Simulation summary

compound & space group & case & method & remark & ²⁹Si isotropic hyperfine coupling constant [MHz] & b(²⁹Si) (A∥ = a + 2b) [MHz] \\
\hline
Si & - & interstitial Au atom (Au(i)), charge 0, spin 1/2, about Td symmetry, nucleus: Si with 4 Si at 2.35 to 2.44 Å and 1 Au at 2.77 Å, 2.77 Å from the atom with the most spin, mean of 6 alike & HSE & this charge is never the stable one; probably depends on the cell's size; the isotropic part lacks core polarization & -22.7 & 0.17 \\
3C-CSi & F-43m & vacancy–vacancy defect pair (VC–VSi), 3C polytype, charge +1, spin 3/2, about C3v symmetry, nucleus: Si with 4 C at 1.85 to 1.89 Å, 1.85 Å from the atom with the most spin, mean of 3 alike & r2SCAN on HSE06 geometries & a state with opposed spins is lower; not HSE06's ground state; the isotropic part lacks core polarization & 11.1 & 0.07 \\
β-N4Si3 & P6_3/m & Al–O defect pair (Al(Si)–O(i)), charge 0, spin 1/2, about C1 symmetry, nucleus: Si with 4 N at 1.72 to 1.74 Å, 3.07 Å from the atom with the most spin & PBEsol on HSE06 geometries & the isotropic part lacks core polarization & 8.18 & -0.30 \\